First-principles data

r²SCAN+rVV10 gives AlInBaTe4 (I222) a shear modulus of 16 GPa and a Young's modulus of 40 GPa.